| compound | space group | case | method | remark | result |
|---|---|---|---|---|---|
| trigonal Ba₃CaMg₅Bi₆ | P31m | wavelength: 980, thickness: 1000, diameter: 20, bias: 1, gap: HSE06, bands: hse06 | a photodiode's simulation (drift-diffusion, with HSE06's gap and carriers and r2SCAN's spectrum) | - | PD bandwidth 18.81 GHz; QE at 980 nm 94 %; η × f_3dB 17.74 GHz; saturation current density J_sat 1602.3 A/cm² |
| monoclinic SrLaGaSnO₆ | P2₁ | wavelength: 248, thickness: 2000, diameter: 50, bias: 3, gap: HSE06, bands: semilocal, shift: 0.28 | a photodiode's simulation (drift-diffusion from r2SCAN and HSE06, with an input set by hand) | with an input set by hand | PD bandwidth 1.57 GHz; QE at 248 nm 89 %; η × f_3dB 1.40 GHz; saturation current density J_sat 592.4 A/cm² |
| rosiaite-type calcium metaantimonate | - | wavelength: 193, thickness: 2000, diameter: 80, bias: 5, gap: HSE06, bands: semilocal | a photodiode's simulation (drift-diffusion, with HSE06's gap and AMSET on r2SCAN's bands) | - | PD bandwidth 5.37 GHz; QE at 193 nm 100 %; η × f_3dB 5.37 GHz; saturation current density J_sat 375.8 A/cm² |
| trigonal cerium(IV) molybdate | P3̄m1 | - | a photodiode's simulation (drift-diffusion, with HSE06's gap and AMSET on r2SCAN's bands) | - | PD bandwidth 1.33 GHz; η × f_3dB 1.33 GHz; saturation current density J_sat 120.5 A/cm²; QE at 266 nm 100 % |
| MgSnN2 | Pna21 | wavelength: 470, thickness: 500, diameter: 20, bias: 1.2, gap: HSE06, bands: semilocal | a photodiode's simulation (drift-diffusion, with HSE06's gap and AMSET on r2SCAN's bands) | - | PD bandwidth 38.31 GHz; QE at 470 nm 93 %; η × f_3dB 35.71 GHz; saturation current density J_sat 8533.5 A/cm² |
| CaWO4 | I41/a | - | a photodiode's simulation (drift-diffusion, with HSE06's gap and AMSET on r2SCAN's bands) | - | PD bandwidth 0.30 GHz; η × f_3dB 0.30 GHz; saturation current density J_sat 24.9 A/cm²; QE at 193 nm 100 % |
| tetragonal magnesium indium telluride | I4̄ | wavelength: 430, thickness: 400, diameter: 20, bias: 0.8, gap: G0W0, bands: semilocal | a photodiode's simulation (drift-diffusion, with G0W0's gap and AMSET on r2SCAN's bands) | - | PD bandwidth 37.09 GHz; QE at 430 nm 100 %; η × f_3dB 37.09 GHz; saturation current density J_sat 6695.9 A/cm² |
| rhombohedral KNaIn₂O₄ | R3̄m | wavelength: 248, thickness: 2000, diameter: 50, bias: 3, gap: HSE06, bands: semilocal, hole mobility: 1 | a photodiode's simulation (drift-diffusion from r2SCAN and HSE06, with an input set by hand) | with an input set by hand | PD bandwidth 6.85 GHz; QE at 248 nm 100 %; η × f_3dB 6.85 GHz; saturation current density J_sat 386.1 A/cm² |
| Sc3GaO6 | R-3 | - | a photodiode's simulation (drift-diffusion, with HSE06's gap and AMSET on r2SCAN's bands) | - | PD bandwidth 4.17 GHz; η × f_3dB 3.90 GHz; saturation current density J_sat 1530.6 A/cm²; QE at 193 nm 94 % |
| SbAsSe3 | P21/c | wavelength: 430, thickness: 500, diameter: 20, bias: 1.2, gap: HSE06, bands: semilocal | a photodiode's simulation (drift-diffusion, with HSE06's gap and AMSET on r2SCAN's bands) | - | PD bandwidth 14.21 GHz; QE at 430 nm 100 %; η × f_3dB 14.21 GHz; saturation current density J_sat 2088.2 A/cm² |
| rhombohedral NaTlCl₂ | R3̄m | wavelength: 193, thickness: 2000, diameter: 80, bias: 5, gap: HSE06, bands: semilocal | a photodiode's simulation (drift-diffusion, with HSE06's gap and AMSET on r2SCAN's bands) | - | PD bandwidth 0.60 GHz; QE at 193 nm 100 %; η × f_3dB 0.60 GHz; saturation current density J_sat 47.8 A/cm² |
| orthorhombic InHf₂O₄N | Cmcm | wavelength: 248, thickness: 2000, diameter: 50, bias: 3, gap: HSE06, bands: semilocal | a photodiode's simulation (drift-diffusion, with HSE06's gap and AMSET on r2SCAN's bands) | - | PD bandwidth 6.39 GHz; QE at 248 nm 100 %; η × f_3dB 6.39 GHz; saturation current density J_sat 638.1 A/cm² |
| Cd4SeS3 | P-43m | wavelength: 405, thickness: 500, diameter: 20, bias: 1.2, gap: HSE06, bands: semilocal, shift: 0.51 | a photodiode's simulation (drift-diffusion from r2SCAN+rVV10 and HSE06, with an input set by hand) | with an input set by hand | PD bandwidth 31.11 GHz; QE at 405 nm 96 %; η × f_3dB 29.89 GHz; saturation current density J_sat 6915.5 A/cm² |
| chalcopyrite zinc germanium arsenide | I4̄2d | wavelength: 850, thickness: 800, diameter: 10, bias: 2.8, gap: HSE06, bands: hse06 | a photodiode's simulation (drift-diffusion, with HSE06's gap and carriers and r2SCAN+rVV10's spectrum) | - | PD bandwidth 92.90 GHz; QE at 850 nm 88 %; η × f_3dB 81.57 GHz; saturation current density J_sat 38398.3 A/cm² |
| scheelite-type sodium periodate | I4₁/a | wavelength: 248, thickness: 2000, diameter: 80, bias: 5, gap: HSE06, bands: semilocal | a photodiode's simulation (drift-diffusion, with HSE06's gap and AMSET on r2SCAN's bands) | - | PD bandwidth 1.60 GHz; QE at 248 nm 100 %; η × f_3dB 1.60 GHz; saturation current density J_sat 99.5 A/cm² |
| rhombohedral InSiSe₃ | R3̄ | wavelength: 470, thickness: 400, diameter: 20, bias: 0.8, gap: HSE06, bands: semilocal | a photodiode's simulation (drift-diffusion, with HSE06's gap and AMSET on r2SCAN's bands) | - | PD bandwidth 26.30 GHz; QE at 470 nm 99 %; η × f_3dB 26.09 GHz; saturation current density J_sat 6077.8 A/cm² |